Relaxed structures from a DFT study of the ligand transfer O* + CH3COCl → O-CO(CH3)* + Cl*, which hands Cl to a top Mo atom (originally bonded to 6 O) on bare α-MoO3(010)

They can include metastable forms and reference structures, such as a clean host or a free molecule. Learned potentials proposed many of the starting structures, and made any amorphous part.

A slab (C2ClH3Mo18O55), relaxed in r2SCAN+rVV10 with the first 27 atoms held:
79
Lattice="11.0355 0 0 0 11.7096 0 0 0 25" pbc="T T F"
O 2.753 3.767 6
O 6.432 3.767 6
O 10.111 3.767 6
O 2.753 7.671 6
O 6.432 7.671 6
O 10.111 7.671 6
O 2.753 11.574 6
O 6.432 11.574 6
O 10.111 11.574 6
Mo 2.754 3.602 7.657
Mo 6.432 3.602 7.657
Mo 10.111 3.602 7.657
Mo 2.754 7.505 7.657
Mo 6.432 7.505 7.657
Mo 10.111 7.505 7.657
Mo 2.754 11.409 7.657
Mo 6.432 11.409 7.657
Mo 10.111 11.409 7.657
O 2.754 1.868 7.876
O 6.432 1.868 7.876
O 10.111 1.868 7.876
O 2.754 5.771 7.876
O 6.432 5.771 7.876
O 10.111 5.771 7.876
O 2.754 9.674 7.876
O 6.432 9.674 7.876
O 10.111 9.674 7.876
O 0.914 3.897 8.178
O 4.593 3.896 8.176
O 8.271 3.895 8.18
O 0.916 7.8 8.186
O 4.591 7.803 8.186
O 8.273 7.798 8.175
O 0.916 11.697 8.182
O 4.59 11.697 8.187
O 8.271 11.702 8.179
O 2.753 3.889 10.04
O 6.434 3.888 10.041
O 10.109 3.888 10.043
O 6.437 7.792 10.019
O 10.108 7.795 10.042
O 6.431 11.698 10.028
O 10.106 11.696 10.041
O 2.755 7.796 10.064
O 2.756 11.693 10.076
O 0.916 2.016 10.288
O 4.591 2.02 10.283
O 8.271 2.015 10.317
O 0.913 5.916 10.305
O 4.594 5.912 10.283
O 8.272 5.92 10.308
O 0.912 9.824 10.341
O 8.268 9.822 10.299
O 4.602 9.819 10.363
Mo 0.907 0.287 10.573
Mo 4.596 0.291 10.562
Mo 8.268 0.28 10.558
Mo 0.914 4.182 10.559
Mo 4.593 4.183 10.555
Mo 8.271 4.186 10.562
Mo 0.912 8.085 10.571
Mo 4.601 8.076 10.561
Mo 8.27 8.088 10.555
O 8.247 0.119 12.217
O 0.856 0.183 12.232
O 4.656 0.186 12.225
O 0.915 4.033 12.218
O 4.594 4.046 12.215
O 8.27 4.042 12.221
O 0.882 7.913 12.227
O 4.667 7.868 12.213
O 8.246 7.948 12.216
H 5.672 9.872 13.673
Cl 2.755 9.824 13.913
C 5.381 9.947 14.721
C 4.096 10.692 14.815
H 5.242 8.93 15.087
H 6.144 10.471 15.292
O 3.861 11.701 15.374

A slab (C2ClH3Mo18O55), relaxed in r2SCAN+rVV10 with the first 27 atoms held:
79
Lattice="11.0355 0 0 0 11.7096 0 0 0 25" pbc="T T F"
O 2.753 3.767 6
O 6.432 3.767 6
O 10.111 3.767 6
O 2.753 7.671 6
O 6.432 7.671 6
O 10.111 7.671 6
O 2.753 11.574 6
O 6.432 11.574 6
O 10.111 11.574 6
Mo 2.754 3.602 7.657
Mo 6.432 3.602 7.657
Mo 10.111 3.602 7.657
Mo 2.754 7.505 7.657
Mo 6.432 7.505 7.657
Mo 10.111 7.505 7.657
Mo 2.754 11.409 7.657
Mo 6.432 11.409 7.657
Mo 10.111 11.409 7.657
O 2.754 1.868 7.876
O 6.432 1.868 7.876
O 10.111 1.868 7.876
O 2.754 5.771 7.876
O 6.432 5.771 7.876
O 10.111 5.771 7.876
O 2.754 9.674 7.876
O 6.432 9.674 7.876
O 10.111 9.674 7.876
O 0.914 3.897 8.178
O 4.593 3.897 8.178
O 8.271 3.896 8.18
O 0.918 7.801 8.191
O 4.589 7.801 8.191
O 8.271 7.798 8.171
O 0.918 11.697 8.184
O 4.589 11.697 8.184
O 8.272 11.703 8.175
O 2.754 3.888 10.037
O 6.433 3.888 10.044
O 10.11 3.888 10.044
O 6.437 7.789 10.015
O 10.105 7.789 10.018
O 6.437 11.701 10.02
O 10.106 11.701 10.023
O 2.754 7.799 10.082
O 2.754 11.691 10.095
O 0.919 2.017 10.28
O 4.589 2.018 10.282
O 8.271 2.02 10.311
O 0.915 5.911 10.294
O 4.592 5.912 10.293
O 8.271 5.916 10.301
O 0.891 9.821 10.35
O 4.616 9.821 10.347
O 8.271 9.821 10.298
Mo 8.27 8.088 10.546
Mo 0.906 0.289 10.574
Mo 4.602 0.289 10.572
Mo 8.272 0.284 10.55
Mo 0.915 4.18 10.554
Mo 4.592 4.181 10.555
Mo 8.271 4.184 10.561
Mo 0.904 8.085 10.566
Mo 4.603 8.085 10.565
O 8.27 0.124 12.209
O 0.802 0.202 12.233
O 4.711 0.198 12.23
O 0.921 4.038 12.216
O 4.586 4.04 12.217
O 8.271 4.045 12.222
O 0.812 7.878 12.219
O 4.698 7.881 12.218
O 8.265 7.938 12.207
O 2.751 9.911 12.706
C 2.789 9.826 13.891
H 2.689 7.719 14.076
C 2.832 8.587 14.713
Cl 2.821 11.311 14.892
H 3.804 8.532 15.207
H 2.071 8.632 15.492

A slab (C2ClH3Mo18O55), relaxed in r2SCAN+rVV10 with the first 27 atoms held:
79
Lattice="11.0355 0 0 0 11.7096 0 0 0 25" pbc="T T F"
O 2.753 3.767 6
O 6.432 3.767 6
O 10.111 3.767 6
O 2.753 7.671 6
O 6.432 7.671 6
O 10.111 7.671 6
O 2.753 11.574 6
O 6.432 11.574 6
O 10.111 11.574 6
Mo 2.754 3.602 7.657
Mo 6.432 3.602 7.657
Mo 10.111 3.602 7.657
Mo 2.754 7.505 7.657
Mo 6.432 7.505 7.657
Mo 10.111 7.505 7.657
Mo 2.754 11.409 7.657
Mo 6.432 11.409 7.657
Mo 10.111 11.409 7.657
O 2.754 1.868 7.876
O 6.432 1.868 7.876
O 10.111 1.868 7.876
O 2.754 5.771 7.876
O 6.432 5.771 7.876
O 10.111 5.771 7.876
O 2.754 9.674 7.876
O 6.432 9.674 7.876
O 10.111 9.674 7.876
O 0.914 3.897 8.177
O 4.593 3.897 8.177
O 8.271 3.896 8.18
O 0.918 7.801 8.19
O 4.589 7.801 8.191
O 8.271 7.798 8.171
O 0.918 11.697 8.184
O 4.589 11.697 8.184
O 8.271 11.703 8.174
O 2.754 3.888 10.037
O 6.433 3.888 10.043
O 10.11 3.888 10.043
O 6.438 7.789 10.018
O 10.105 7.789 10.015
O 6.438 11.701 10.021
O 10.105 11.702 10.02
O 2.754 7.8 10.08
O 2.753 11.69 10.102
O 0.919 2.018 10.281
O 4.588 2.018 10.279
O 8.272 2.021 10.311
O 0.915 5.912 10.293
O 4.592 5.911 10.294
O 8.272 5.917 10.301
O 0.89 9.822 10.346
O 4.617 9.822 10.349
O 8.272 9.821 10.298
Mo 8.272 0.285 10.55
Mo 8.272 8.088 10.546
Mo 0.904 0.29 10.573
Mo 4.603 0.29 10.575
Mo 0.915 4.181 10.554
Mo 4.592 4.18 10.554
Mo 8.271 4.184 10.561
Mo 0.904 8.086 10.564
Mo 4.603 8.085 10.565
O 8.273 0.124 12.209
O 0.793 0.201 12.231
O 4.713 0.204 12.232
O 0.921 4.04 12.216
O 4.586 4.038 12.216
O 8.271 4.046 12.222
O 0.81 7.881 12.217
O 4.693 7.879 12.218
O 8.277 7.938 12.207
O 2.758 9.913 12.688
C 2.72 9.844 13.874
H 2.799 7.738 14.086
C 2.672 8.616 14.713
Cl 2.695 11.342 14.854
H 1.705 8.581 15.218
H 3.441 8.664 15.483

A slab (C2ClH3Mo18O55), relaxed in r2SCAN+rVV10 with the first 27 atoms held:
79
Lattice="11.0355 0 0 0 11.7096 0 0 0 25" pbc="T T F"
O 2.753 3.767 6
O 6.432 3.767 6
O 10.111 3.767 6
O 2.753 7.671 6
O 6.432 7.671 6
O 10.111 7.671 6
O 2.753 11.574 6
O 6.432 11.574 6
O 10.111 11.574 6
Mo 2.754 3.602 7.657
Mo 6.432 3.602 7.657
Mo 10.111 3.602 7.657
Mo 2.754 7.505 7.657
Mo 6.432 7.505 7.657
Mo 10.111 7.505 7.657
Mo 2.754 11.409 7.657
Mo 6.432 11.409 7.657
Mo 10.111 11.409 7.657
O 2.754 1.868 7.876
O 6.432 1.868 7.876
O 10.111 1.868 7.876
O 2.754 5.771 7.876
O 6.432 5.771 7.876
O 10.111 5.771 7.876
O 2.754 9.674 7.876
O 6.432 9.674 7.876
O 10.111 9.674 7.876
O 0.909 3.892 8.189
O 4.588 3.9 8.173
O 8.271 3.895 8.197
O 0.912 7.793 8.185
O 4.592 7.793 8.18
O 8.273 7.805 8.197
O 0.911 11.702 8.196
O 4.596 11.707 8.159
O 8.285 11.693 8.166
O 10.081 3.833 10.044
O 6.425 3.92 9.997
O 6.441 7.826 10.018
O 10.101 7.82 10.043
O 2.792 11.701 9.952
O 6.443 11.697 9.997
O 2.739 3.91 10.054
O 2.747 7.77 10.051
O 10.12 11.677 10.109
O 8.098 1.897 10.241
O 0.938 2.001 10.338
O 4.6 2.049 10.287
O 0.862 5.899 10.309
O 4.598 5.921 10.308
O 8.286 5.944 10.318
O 0.924 9.816 10.309
O 4.572 9.81 10.282
O 8.296 9.892 10.405
Mo 4.684 0.302 10.503
Mo 8.252 4.218 10.507
Mo 8.269 8.134 10.544
Mo 1.028 0.264 10.574
Mo 0.895 4.165 10.567
Mo 4.584 4.181 10.555
Mo 0.914 8.082 10.561
Mo 4.592 8.088 10.552
Mo 8.403 0.303 10.791
O 1.263 0.067 12.209
O 4.623 0.123 12.163
O 0.898 4.035 12.228
O 4.614 4.037 12.215
O 8.199 3.999 12.16
O 0.916 7.931 12.22
O 8.214 7.881 12.188
O 4.629 7.963 12.217
O 7.366 11.498 12.313
Cl 9.625 1.271 12.537
C 7.756 10.727 13.388
O 8.853 10.253 13.45
H 5.838 9.991 13.897
C 6.641 10.565 14.364
H 6.224 11.537 14.625
H 7.009 10.043 15.243

A slab (C2ClH3Mo18O55), relaxed in r2SCAN+rVV10 with the first 27 atoms held:
79
Lattice="11.0355 0 0 0 11.7096 0 0 0 25" pbc="T T F"
O 2.753 3.767 6
O 6.432 3.767 6
O 10.111 3.767 6
O 2.753 7.671 6
O 6.432 7.671 6
O 10.111 7.671 6
O 2.753 11.574 6
O 6.432 11.574 6
O 10.111 11.574 6
Mo 2.754 3.602 7.657
Mo 6.432 3.602 7.657
Mo 10.111 3.602 7.657
Mo 2.754 7.505 7.657
Mo 6.432 7.505 7.657
Mo 10.111 7.505 7.657
Mo 2.754 11.409 7.657
Mo 6.432 11.409 7.657
Mo 10.111 11.409 7.657
O 2.754 1.868 7.876
O 6.432 1.868 7.876
O 10.111 1.868 7.876
O 2.754 5.771 7.876
O 6.432 5.771 7.876
O 10.111 5.771 7.876
O 2.754 9.674 7.876
O 6.432 9.674 7.876
O 10.111 9.674 7.876
O 4.604 0.003 8.146
O 0.911 11.693 8.115
O 0.913 3.889 8.192
O 4.597 3.897 8.185
O 8.269 3.882 8.205
O 0.912 7.803 8.201
O 4.592 7.787 8.186
O 8.273 7.802 8.188
O 8.262 0.015 8.276
O 2.772 -0.001 9.915
O 6.421 11.708 9.913
O 10.112 11.672 9.876
O 10.1 3.851 10.033
O 2.745 3.889 10.054
O 6.449 3.907 10.086
O 2.73 7.797 10.061
O 6.443 7.787 10.055
O 10.115 7.816 10.052
O 4.59 9.793 10.244
O 4.596 2.051 10.306
O 0.886 5.905 10.316
O 4.585 5.914 10.309
O 8.294 5.947 10.267
O 8.227 1.928 10.405
O 0.911 1.969 10.354
O 8.275 9.825 10.364
Mo 8.359 0.229 10.533
Mo 4.621 0.3 10.457
O 0.9 9.863 10.453
Mo 0.913 4.174 10.561
Mo 4.593 4.177 10.586
Mo 8.285 4.225 10.557
Mo 0.91 8.1 10.582
Mo 4.591 8.081 10.556
Mo 8.27 8.077 10.572
Mo 1.008 0.269 10.744
O 4.582 0.052 12.11
O 0.899 4.022 12.221
O 4.553 4.064 12.245
O 8.379 4.127 12.214
O 0.896 7.869 12.232
O 8.279 7.903 12.23
O 4.598 7.983 12.223
O 7.433 11.626 12.187
O 1.702 0.209 12.263
Cl 10.02 0.472 12.39
O 6.807 1.961 12.884
C 6.96 0.799 13.13
H 6.13 10.904 14.246
C 6.696 0.108 14.424
H 7.654 11.536 14.866
H 6.157 0.774 15.091

A slab (C2ClH3Mo18O55), relaxed in r2SCAN+rVV10 with the first 27 atoms held:
79
Lattice="11.0355 0 0 0 11.7096 0 0 0 25" pbc="T T F"
O 2.753 3.767 6
O 6.432 3.767 6
O 10.111 3.767 6
O 2.753 7.671 6
O 6.432 7.671 6
O 10.111 7.671 6
O 2.753 11.574 6
O 6.432 11.574 6
O 10.111 11.574 6
Mo 2.754 3.602 7.657
Mo 6.432 3.602 7.657
Mo 10.111 3.602 7.657
Mo 2.754 7.505 7.657
Mo 6.432 7.505 7.657
Mo 10.111 7.505 7.657
Mo 2.754 11.409 7.657
Mo 6.432 11.409 7.657
Mo 10.111 11.409 7.657
O 2.754 1.868 7.876
O 6.432 1.868 7.876
O 10.111 1.868 7.876
O 2.754 5.771 7.876
O 6.432 5.771 7.876
O 10.111 5.771 7.876
O 2.754 9.674 7.876
O 6.432 9.674 7.876
O 10.111 9.674 7.876
O 4.595 0 8.145
O 0.91 3.891 8.188
O 4.59 3.9 8.176
O 8.271 3.901 8.201
O 0.912 7.792 8.185
O 4.594 7.791 8.183
O 8.271 7.8 8.195
O 0.909 11.706 8.18
O 8.282 11.699 8.215
O 2.78 11.704 9.921
O 6.419 11.707 9.938
O 10.089 3.841 10.047
O 6.428 3.912 10.005
O 10.099 7.818 10.042
O 10.127 11.659 10.035
O 2.744 3.912 10.06
O 2.746 7.768 10.053
O 6.447 7.815 10.05
O 8.157 1.92 10.201
O 0.946 2.002 10.347
O 4.591 2.047 10.284
O 0.868 5.901 10.311
O 4.601 5.92 10.319
O 0.924 9.815 10.307
O 4.572 9.808 10.267
O 8.285 5.935 10.368
O 8.281 9.886 10.389
Mo 4.652 0.299 10.478
Mo 8.258 4.202 10.517
Mo 1.006 0.265 10.581
Mo 0.9 4.168 10.573
Mo 4.588 4.181 10.56
Mo 0.915 8.082 10.561
Mo 4.592 8.089 10.559
Mo 8.274 8.131 10.57
Mo 8.362 0.289 10.686
O 4.602 0.103 12.138
O 1.367 0.04 12.19
O 8.211 3.935 12.166
O 0.897 4.039 12.234
O 4.624 4.025 12.22
O 0.907 7.934 12.221
O 8.282 7.93 12.22
O 4.599 7.975 12.223
O 7.316 11.686 12.205
Cl 9.735 1.077 12.482
C 7.451 11.454 13.585
H 7.301 1.81 14.04
O 7.917 10.429 13.963
H 5.799 0.902 14.19
C 6.874 0.864 14.374
H 7.069 0.701 15.43

A slab (C2ClH3Mo18O55), relaxed in r2SCAN+rVV10 with the first 27 atoms held:
79
Lattice="11.0355 0 0 0 11.7096 0 0 0 25" pbc="T T F"
O 2.753 3.767 6
O 6.432 3.767 6
O 10.111 3.767 6
O 2.753 7.671 6
O 6.432 7.671 6
O 10.111 7.671 6
O 2.753 11.574 6
O 6.432 11.574 6
O 10.111 11.574 6
Mo 2.754 3.602 7.657
Mo 6.432 3.602 7.657
Mo 10.111 3.602 7.657
Mo 2.754 7.505 7.657
Mo 6.432 7.505 7.657
Mo 10.111 7.505 7.657
Mo 2.754 11.409 7.657
Mo 6.432 11.409 7.657
Mo 10.111 11.409 7.657
O 2.754 1.868 7.876
O 6.432 1.868 7.876
O 10.111 1.868 7.876
O 2.754 5.771 7.876
O 6.432 5.771 7.876
O 10.111 5.771 7.876
O 2.754 9.674 7.876
O 6.432 9.674 7.876
O 10.111 9.674 7.876
O 4.603 0.003 8.145
O 0.909 11.694 8.124
O 0.913 3.89 8.19
O 4.596 3.897 8.182
O 8.269 3.886 8.202
O 0.912 7.803 8.2
O 4.592 7.787 8.184
O 8.273 7.801 8.188
O 8.265 0.013 8.274
O 2.771 -0.001 9.914
O 6.416 11.706 9.916
O 10.115 11.654 9.896
O 10.1 3.844 10.031
O 2.747 3.897 10.051
O 6.447 3.911 10.078
O 2.732 7.792 10.058
O 6.443 7.789 10.055
O 10.113 7.818 10.052
O 4.586 9.792 10.243
O 0.931 1.975 10.34
O 4.593 2.051 10.309
O 0.881 5.904 10.31
O 4.587 5.917 10.31
O 8.296 5.948 10.284
O 8.201 1.929 10.362
O 8.272 9.832 10.354
O 0.903 9.856 10.446
Mo 8.359 0.239 10.539
Mo 4.62 0.3 10.46
Mo 0.913 4.174 10.559
Mo 4.593 4.179 10.585
Mo 8.284 4.223 10.551
Mo 0.912 8.095 10.58
Mo 4.591 8.082 10.557
Mo 8.27 8.085 10.571
Mo 1.001 0.272 10.725
O 4.581 0.05 12.112
O 0.9 4.025 12.219
O 4.557 4.066 12.244
O 8.37 4.1 12.207
O 0.904 7.861 12.229
O 8.278 7.919 12.23
O 4.599 7.985 12.223
O 7.446 11.61 12.187
O 1.667 0.178 12.254
Cl 9.994 0.652 12.379
O 6.79 1.931 12.897
C 6.961 0.772 13.139
H 6.155 10.857 14.242
C 6.711 0.066 14.426
H 7.675 11.5 14.86
H 6.168 0.72 15.102

A slab (C2ClH3Mo18O55), relaxed in r2SCAN+rVV10 with the first 27 atoms held:
79
Lattice="11.0355 0 0 0 11.7096 0 0 0 25" pbc="T T F"
O 2.753 3.767 6
O 6.432 3.767 6
O 10.111 3.767 6
O 2.753 7.671 6
O 6.432 7.671 6
O 10.111 7.671 6
O 2.753 11.574 6
O 6.432 11.574 6
O 10.111 11.574 6
Mo 2.754 3.602 7.657
Mo 6.432 3.602 7.657
Mo 10.111 3.602 7.657
Mo 2.754 7.505 7.657
Mo 6.432 7.505 7.657
Mo 10.111 7.505 7.657
Mo 2.754 11.409 7.657
Mo 6.432 11.409 7.657
Mo 10.111 11.409 7.657
O 2.754 1.868 7.876
O 6.432 1.868 7.876
O 10.111 1.868 7.876
O 2.754 5.771 7.876
O 6.432 5.771 7.876
O 10.111 5.771 7.876
O 2.754 9.674 7.876
O 6.432 9.674 7.876
O 10.111 9.674 7.876
O 4.582 0.003 8.146
O 8.275 11.693 8.117
O 0.917 3.883 8.203
O 4.589 3.897 8.183
O 8.273 3.89 8.193
O 0.913 7.802 8.189
O 4.594 7.787 8.186
O 8.274 7.803 8.2
O 0.923 0.014 8.274
O 6.414 -0.001 9.914
O 2.766 11.707 9.913
O 10.11 11.665 9.881
O 10.12 3.849 10.031
O 2.736 3.908 10.082
O 6.44 3.892 10.053
O 2.742 7.787 10.058
O 6.456 7.795 10.062
O 10.107 7.817 10.052
O 4.597 9.792 10.244
O 4.591 2.051 10.305
O 0.891 5.947 10.272
O 4.6 5.915 10.311
O 8.302 5.906 10.316
O 0.964 1.928 10.393
O 8.271 1.968 10.351
O 0.914 9.827 10.363
O 8.285 9.861 10.448
Mo 0.828 0.23 10.535
Mo 4.567 0.301 10.457
Mo 0.9 4.224 10.555
Mo 4.591 4.177 10.585
Mo 8.272 4.175 10.56
Mo 0.915 8.08 10.574
Mo 4.594 8.081 10.558
Mo 8.275 8.099 10.583
Mo 8.182 0.267 10.739
O 4.606 0.053 12.11
O 8.286 4.023 12.22
O 0.805 4.12 12.211
O 4.63 4.062 12.243
O 0.903 7.909 12.232
O 8.289 7.871 12.233
O 4.587 7.984 12.224
O 1.754 11.634 12.19
O 7.494 0.196 12.26
Cl 10.209 0.514 12.388
O 2.393 1.974 12.861
C 2.229 0.817 13.123
H 3.063 10.946 14.268
C 2.483 0.144 14.428
H 1.523 11.564 14.861
H 3.005 0.824 15.094
